Calculations on Cu2In [C2/c] (+1.2% isotropic strain within the (010) plane) with DFT-HSE06 yield a theoretical band gap of 0.00 eV.
With DFT-PBEsol, we obtain for RbNaMgO2 [C2/c] a static dielectric constant of 12.9.
With DFT (LDA), we obtain for C15 Co2Zr [Fd-3m] (+1.6% strain along [001], no Poisson relaxation) a theoretical band gap of 0.00 eV.
With SevenNet-l3i5 (machine-learned potential), we obtain for CoInO4 [P2_1/c] a shear modulus (Hill average) of 41.92 GPa, a Young's modulus (Hill average) of 109.5 GPa, a Poisson's ratio (Hill average) of 0.307, a longitudinal speed of sound in a polycrystal of 5.133 km/s, a transverse speed of sound in a polycrystal of 2.711 km/s and an elastic Debye temperature of 399.3 K.
With GFN1-xTB (tight binding), we obtain for C2MoN2Ti3 [P4mm] a volume of 9.6 Å³ per atom.
With r2SCAN+D3(BJ), we obtain for Al2C [P-3m1] a lattice constant a of 3.064 Å, a lattice constant c of 4.453 Å, a density of 3.026 g/cm³ and a mean distance to the nearest neighbour of 2.049 Å.
When unstrained MnNi3 (Cu3Au type, Pm-3m) is measured, the saturation moment per atom is 1.1 μB (0 K, ordered). Calculations on L12 MnNi3 [Pm-3m] (-1.6% isotropic strain within the (001) plane) with DFT-PBEsol yield a net magnetic moment of 1.12 μB per atom.
Calculations on AsP6Sb [R3] with PET-OMAD-S (machine-learned potential) yield a formation energy of 0.08 eV per atom.
Calculations on Hg4MgSSe4 [R3m] with PET-OMAD-S (machine-learned potential) yield a formation energy of -0.39 eV per atom.
Calculations on Ag3GaIn2Te6 [C2] with DFT-PBEsol yield a shear modulus (Hill average) of 14.37 GPa, a Young's modulus (Hill average) of 39.04 GPa, a highest zone-centre vibration of the computed cell of 200.1 cm⁻¹, an energy of mixing from AgGaTe2 and AgInTe2 in the P-4m2 structure of -0.685 meV/atom, a Poisson's ratio (Hill average) of 0.358 and a longitudinal speed of sound in a polycrystal of 3.288 km/s.
With HISS, we obtain for Br2INa [P6_3/mmc] a volume of 37.8 Å³ per atom.
Calculations on As2Ga5InP4 [P3m1] with DFT-r2SCAN yield a volume of 21.9 Å³ per atom.
With WC, we obtain for YAuP2 [I-4m2] a density of states within about 0.2 eV of the Fermi level of 0.398 states/eV per atom and a mean Fermi velocity of 4.389 10⁵ m/s.
Calculations on AlInO2 [I4mm] (-1% axial strain in the [110] direction) with r2SCAN+D4 yield a theoretical smallest direct gap of 3.157 eV.
With DFT-PBEsol, we obtain for BLi2N2Rb [I4/mmm] a volume of 12.2 Å³ per atom.
Calculations on CSi6Sn [P-42m] (+2.4% isotropic strain within the (001) plane) with DFT-r2SCAN yield a volume of 19.2 Å³ per atom.
Calculations on KMgO2Rb [I4mm] with DFT-r2SCAN (remark: doubtful) yield a hole mass (harmonic mean over directions) of 2.020 m_e.
With WC, we obtain for Li2NaRh3Sn3Zr3 [Imm2] a volume of 17.1 Å³ per atom.
Experiment gives Ga0.5In0.5Sb (alloy, F-43m) a band gap of 0.34 eV. Calculations on InGaSb2 [Cm] with r2SCAN+D4 (remark: doubtful: the gap is so narrow that the bands may be crossed or inverted) yield a theoretical band gap of 0.08 eV.
Calculations on aluminum arsenate [I-4] with DFT-r2SCAN (remark: without LO-TO splitting) yield a highest zone-center phonon frequency of 992 cm⁻¹.
With DFT-PBEsol, we obtain for AlGaTa4 [I422] a formation energy of -0.21 eV per atom.
Calculations on Ni5Sn [C2/m] with DFT-PBEsol (remark: without LO-TO splitting) yield a highest zone-center phonon frequency of 290 cm⁻¹.
With MACE-MPA-0 (machine-learned potential), we obtain for CaS2Sr [R-3m] a shear modulus (Hill average) of 35.66 GPa, a Young's modulus (Hill average) of 87.71 GPa, an elastic constant C11 of 98.42 GPa, an elastic constant C12 of 28.72 GPa, an elastic constant C13 of 34.37 GPa and an elastic constant C33 of 94.99 GPa.
With HSE06+D3, we obtain for F [R-3m] a lowest optical phonon at the zone centre (negative if imaginary) of 38.00 cm⁻¹.